DFT results

Crystal & Symmetry & System & Functional & Remark & Surface energy [J/m²] & experimental value \\
\hline
rocksalt LuS (001) surface & - & 8.0 Å thick film & DFT-PBE & doubtful: it includes the strain energy of another functional's geometry & 0.5 & - \\
VNbS4 & Cmmm & (010) surface, 16.6 Å film & DFT-PBEsol & - & 0.4 & - \\
trigonal MgCdSTe (11-20) surface & P3m1 & 4.3 Å thick film & PBEsol+D3(BJ) & doubtful: it includes the strain energy of another functional's geometry & 0.5 & - \\
CaLaCd2 & Fm-3m & (110) surface, 8.1 Å film & PET-OMAD-S (machine-learned potential) & - & 0.7 & - \\
tetragonal Sc5N4P (001) surface & I4/m & 7.1 Å thick film & DFT-PBE & - & 0.7 & - \\
rhombohedral Ta2Nb2C3 (11-20) surface & R3m & 4.7 Å thick film & DFT-PBEsol & - & 3.5 & - \\
cubic LiBeIrCu (110) surface & F-43m & 3.9 Å thick film & DFT-PBE & doubtful: it includes the strain energy of another functional's geometry & 1.4 & - \\
scotlandite (PbSO3) & - & (010) face, 10.8 Å thick film & DFT (LDA) & doubtful: it includes the strain energy of another functional's geometry & 0.6 & - \\
zincblende GaP (110) surface & - & 7.7 Å thick film & DFT (LDA) & doubtful: it includes the strain energy of another functional's geometry & 1.0 & surface energy 0.94 J/m² ((110) face, fracture energy, fracture experiments) \\
face-centered cubic Cs (110) surface & - & 13.4 Å thick film & PBE+D3(BJ) & doubtful: it includes the strain energy of another functional's geometry & 0.1 & - \\
tetragonal GdC2 (110) surface & - & 13.0 Å thick film & PET-OMat-S (machine-learned potential) & not the ground state & 0.5 & - \\
ZrTiN & Cmmm & (010) surface, 11.5 Å film & SevenNet-l3i5 (machine-learned potential) & - & 1.5 & - \\
alpha-MoSi2 (110) surface & I4/mmm & 6.8 Å thick film & DFT (LDA) & doubtful: it includes the strain energy of another functional's geometry & 2.5 & - \\
rhombohedral CoAg (10-10) surface & R-3m & 4.6 Å thick film & EAM (force field) & - & 1.3 & - \\
trigonal ordered AlP0.5As0.5 (11-20) surface & P3m1 & 7.9 Å thick film & PET-OMat-S (machine-learned potential) & - & 0.7 & - \\
cubic CaCl2 (110) surface & Fm-3m & 9.4 Å thick film & rev-vdW-DF2 & - & 0.4 & - \\
Ti2InC MAX phase (11-20) surface & - & 4.7 Å thick film & DFT-r2SCAN & doubtful: it includes the strain energy of another functional's geometry & 2.3 & - \\
trigonal ordered In0.5Al0.5Sb (11-20) surface & P3m1 & 4.5 Å thick film & r²SCAN+D4 & doubtful: it includes the strain energy of another functional's geometry & 0.5 & - \\
orthorhombic TaNbAsP (010) surface & Imm2 & 5.1 Å thick film & DFT-PBEsol & doubtful: it includes the strain energy of another functional's geometry & 2.9 & - \\
monoclinic TiTa2Nb2N5 (100) surface & C2/m & 10.4 Å thick film & DFT-PBEsol & - & 2.0 & - \\
orthorhombic HfSiO4 (010) surface & Cmmm & 6.5 Å thick film & DFT-PBE & doubtful: it includes the strain energy of another functional's geometry & 1.0 & - \\
hexagonal FeRu3 (0001) surface & P6_3/mmc & 6.2 Å thick film & DFT-PBEsol & doubtful & 3.0 & - \\
monoclinic ordered Ga0.75Al0.25As (010) surface & Cm & 10.2 Å thick film & PET-MAD-S 1.6 (machine-learned potential) & - & 0.7 & - \\
orthorhombic Mn2Fe3 (010) surface & Fmmm & 7.8 Å thick film & MACE-MPA-0 (machine-learned potential) & - & 2.5 & - \\
CsRbCu2O4 & Amm2 & (010) surface, 7.6 Å film & rSCAN & doubtful: it includes the strain energy of another functional's geometry & 0.2 & - \\
orthorhombic Li2SiO3 (110) surface & Cmc2_1 & 9.2 Å thick film & PBE+D3(BJ) & doubtful: it includes the strain energy of another functional's geometry & 1.8 & - \\
PbCa2F6 & P-3m1 & (10-10) surface, 13.7 Å film & DFT-PBEsol & - & 0.6 & - \\
β-Ga2O3 & C2/m & (100) surface, 17.9 Å film & vdW-DF2 & doubtful: it includes the strain energy of another functional's geometry & 0.5 & - \\
hexagonal RuIr (11-20) surface & P-6m2 & 9.5 Å thick film & PW91 & doubtful: it includes the strain energy of another functional's geometry & 3.5 & - \\
monoclinic ordered In0.4Ga0.6As (100) surface & C2 & 13.8 Å thick film & DFT-PBEsol & - & 0.8 & - \\
hexagonal LaCl3 (0001) surface & - & 4.4 Å thick film & PW91 & doubtful: it includes the strain energy of another functional's geometry & 0.1 & - \\
rhombohedral MgScAlO4 (11-20) surface & R3m & 8.2 Å thick film & DFT-r2SCAN & - & 1.4 & - \\